Simulation summary

Compound & Symmetry & Method & Atomic volume [Å^3/atom] \\
\hline
monoclinic GePdSe$_4$ & P2/m, no. 10 & r2SCAN+D3(BJ) & 22.4 \\
Al4PAs2Sb & P-42m & GFN1-xTB (tight binding) & 22.4 \\
tetragonal PPt$_5$Ti & P4/mmm, no. 123 & r2SCAN-L & 15.6 \\
orthorhombic AgCsF$_4$Rb$_2$ & Imm2, no. 44 & DFT (LDA) & 20.1 \\